Q: What does a mean-field microkinetic model on rev-vdW-DF2 (worse than guessing on published processes) give for the PtCl₂(CO)₂/SiH₂Cl₂ thermal ALD process for PtSi on Si-terminated PtSi(011) (b < a < c) (doses: 10 Pa for 2 s then 100 Pa for 10 s, with 5 s purges) (remark: this model missed its lab check; growth from the precursor alone may be false; the model has no sink for the precursor's carbon, so any that stays limits growth; some by-products' volatility is assumed; saturation is unsure, as dense layers rebuild the surface; self-limited growth; the amount may depend on the film's assumed reach)?
A: The net Pt growth per cycle (400 °C) is 12 atoms/nm² and the net Si growth per cycle (400 °C) is 12 atoms/nm².